Simulation summary

| crystal | system | functional | remark | result |
|---|---|---|---|---|
| Ru(CH$_3$)Cl(CO)$_3$ on Al-terminated RuAl(100) | - | rev-vdW-DF2 | some starts fell apart, so it may be short-lived | Bader net charge Q$_{ads}$ -1.81 e; adsorbate-induced work function change, one adsorbate per 1.07 nm² 0.89 eV; top harmonic vibrational frequency of the adsorbed species 3016 cm-1 |
| Si$_2$H$_6$ on Si-precovered (16.1 nm⁻²), Si-terminated CoSi$_2$(111) | slab cell with a surface area of 1.12 nm² | rev-vdW-DF2 | - | Bader net charge Q$_{ads}$ -0.05 e; ΔWF on adsorption -0.05 eV; top harmonic vibrational frequency of the adsorbed species 2140 cm-1 |
| BuPO3H2 adsorbed on Si(100)-(2×1), with one Cl on each dimer atom | molecular adsorption, coverage 0.42 nm⁻² | r²SCAN+rVV10 | at best metastable, as a reacted form is lower in r2SCAN+rVV10; a bond of the surface opens | sum of the net atomic Bader charges over the adsorbate -0.04 e; adsorbate-induced shift of the vacuum level -0.65 eV |
| cyclo[CH$_2$CH$_2$CHCHCH$_2$CHCHCH]/θ-CuAl$_2$(001) (Al-terminated) | - | rev-vdW-DF2 | - | Bader net charge Q$_{ads}$ -2.05 e; adsorbate-induced work function change, one adsorbate per 1.46 nm² -0.20 eV; top harmonic vibrational frequency of the adsorbed species 2991 cm-1 |
| Ta(NtBu)(NEt2)3 adsorbed on hydroxylated monoclinic ZrO2(-111), with 4.5 bridging OH per nm² | molecular adsorption, coverage 0.56 nm⁻² | r²SCAN+rVV10 | - | sum of the net atomic Bader charges over the adsorbate 0.01 e; adsorbate-induced shift of the vacuum level -0.63 eV |
| CH$_3$C(C)CH$_3$ on Al/Ni-terminated NiAl(110) | - | rev-vdW-DF2 | - | Bader net charge Q$_{ads}$ -1.00 e; adsorbate-induced work function change, one adsorbate per 0.94 nm² -0.76 eV; top harmonic vibrational frequency of the adsorbed species 3019 cm-1 |
| trimethylsiloxy-functionalized α-cristobalite SiO$_2$(101) (2.4 OSiMe3 and 2.4 OH per nm²) with adsorbed O$_2$ | molecular adsorption, coverage 0.61 nm⁻² | r²SCAN+rVV10 | one of several forms of this termination; at best metastable, as a reacted form is lower in r2SCAN+rVV10 | sum of the net atomic Bader charges over the adsorbate -0.02 e; adsorbate-induced shift of the vacuum level 0.01 eV; absolute Hirshfeld spin moment of the adsorbate 1.97 Bohr magnetons |
| Mo(cyclo[CCHCHCHCHCH]) adsorbed on Mo/N-terminated β-Mo2N(001) | - | rev-vdW-DF2 | - | Bader net charge Q$_{ads}$ -0.24 e; adsorbate-induced work function change, one adsorbate per 1.08 nm² -0.30 eV; top harmonic vibrational frequency of the adsorbed species 3113 cm-1 |
| SiICH$_3$ on Si-terminated NbSi$_2$(10$\bar{1}$2) | - | rev-vdW-DF2 | some starts fell apart, so it may be short-lived | Bader net charge Q$_{ads}$ -0.25 e; adsorbate-induced work function change, one adsorbate per 1.53 nm² -0.59 eV; top harmonic vibrational frequency of the adsorbed species 3043 cm-1 |
| SiMe3(NHSiMe3) adsorbed on bare C54-TiSi2(001) | molecular adsorption, coverage 0.64 nm⁻² | r²SCAN+rVV10 | the thin slab distorts; the surface is metastable, as it has a lower form; a bond of the surface opens | sum of the net atomic Bader charges over the adsorbate -0.06 e; adsorbate-induced work-function shift, Δφ -0.53 eV |
| SiH$_2$Cl$_2$ on TiN(111) terminated by a complete O layer in the following N positions, with H on one third of the O | molecular adsorption, coverage 1.08 nm⁻² | r²SCAN+rVV10 | an idealized termination | sum of the net atomic Bader charges over the adsorbate 0.01 e; adsorbate-induced work-function shift, Δφ 0.02 eV |
| BH$_3$ adsorbed on the Mo(110) surface precovered with 8.9 × 10^14 Cl atoms/cm² | slab cell with a surface area of 1.12 nm² | rev-vdW-DF2 | the layer rearranges into a higher form than its reference, and a lower one may exist | Bader net charge Q$_{ads}$ -0.65 e; ΔWF on adsorption -0.04 eV; top harmonic vibrational frequency of the adsorbed species 2481 cm-1 |
| C$_2$H$_2$ on clean α-Al$_2$O$_3$(0001) | molecular adsorption, coverage 0.73 nm⁻² | r²SCAN+rVV10 | some Bader basins are ill defined | sum of the net atomic Bader charges over the adsorbate -0.22 e |
| CH$_2$NHC adsorbed on the Ir(111) surface | - | rev-vdW-DF2 | - | Bader net charge Q$_{ads}$ -0.34 e; adsorbate-induced work function change, one adsorbate per 1.03 nm² -0.91 eV; top harmonic vibrational frequency of the adsorbed species 3362 cm-1 |
| SiMe3Cl adsorbed on aminated monoclinic HfO2(001), with 3.8 bridging NH2 and 3.8 bridging OH per nm² | molecular adsorption, coverage 0.95 nm⁻² | r²SCAN+rVV10 | the surface is metastable, as it has a lower form; at best metastable, as a reacted form is lower in r2SCAN+rVV10 | sum of the net atomic Bader charges over the adsorbate -0.01 e; adsorbate-induced shift of the vacuum level -0.43 eV |
| ClF$_3$ on β-Si$_3$N$_4$(0001) with surface coverages of 6.0 NH$_2$/nm² and 6.0 NH/nm² | molecular adsorption, coverage 0.67 nm⁻² | r²SCAN+rVV10 | at best metastable, as a reacted form is lower in r2SCAN+rVV10 | sum of the net atomic Bader charges over the adsorbate -0.51 e; adsorbate-induced shift of the vacuum level 1.21 eV |
| SiCl4 adsorbed on Ge(111), with one H on each top Ge atom | coverage 0.80 per nm², intact | r²SCAN+rVV10 | - | sum of the net atomic Bader charges over the adsorbate -0.01 e; adsorbate-induced shift of the vacuum level -0.05 eV |
| atomic Cl adsorbed on fluorinated rutile TiO2(110), with 5.2 terminal F and 5.2 bridging F per nm² | coverage 0.87 per nm² | r²SCAN+rVV10 | a self-trapped state could be lower; the gap nearly closes, so it's sensitive to the cell and method; the surface is metastable, as it has a lower form; a bond of the surface opens | sum of the net atomic Bader charges over the adsorbate -0.45 e; adsorbate-induced shift of the vacuum level -0.17 eV; absolute Hirshfeld spin moment of the adsorbate 0.00 Bohr magnetons |
| BHCl adsorbed on the W(110) surface | - | rev-vdW-DF2 | - | Bader net charge Q$_{ads}$ -0.73 e; adsorbate-induced work function change, one adsorbate per 1.14 nm² -0.10 eV; top harmonic vibrational frequency of the adsorbed species 1912 cm-1 |
| SiH2N(CH3)2 adsorbed on Si-terminated TiSi(210) (axes b < c < a) | - | rev-vdW-DF2 | - | Bader net charge Q$_{ads}$ -0.39 e; adsorbate-induced work function change, one adsorbate per 0.97 nm² -0.82 eV; top harmonic vibrational frequency of the adsorbed species 3017 cm-1 |
| SiH2(NEt2)2 adsorbed on bare Si0.5Ge0.5(100), with buckled dimers (p(2×2)) | molecular adsorption, coverage 0.41 nm⁻² | r²SCAN+rVV10 | one random arrangement of the alloy | sum of the net atomic Bader charges over the adsorbate -0.08 e; adsorbate-induced shift of the vacuum level -0.84 eV |
| atomic Rh adsorbed on Rh(111) precovered with 11.9 O per nm² | 1.01 nm² cell | rev-vdW-DF2 | - | Bader net charge Q$_{ads}$ 0.68 e; ΔWF on adsorption -0.55 eV; top harmonic vibrational frequency of the adsorbed species 254 cm-1 |
| SiCl$_4$ on clean Ru(10$\bar{1}$0) | molecular adsorption, coverage 1.09 nm⁻² | r²SCAN+rVV10 | at best metastable, as a reacted form is lower in r2SCAN+rVV10 | sum of the net atomic Bader charges over the adsorbate -0.69 e; adsorbate-induced work-function shift, Δφ 0.07 eV |
| PF2 adsorbed on Ni/Si-terminated NiSi(111) | - | rev-vdW-DF2 | - | Bader net charge Q$_{ads}$ -0.64 e; adsorbate-induced work function change, one adsorbate per 1.16 nm² 0.05 eV; top harmonic vibrational frequency of the adsorbed species 778 cm-1 |